Calculated properties

Within PET-OMAD-S (machine-learned potential), PdAg3 [I4/mmm] is found to have a formation energy of 0.0 eV/atom.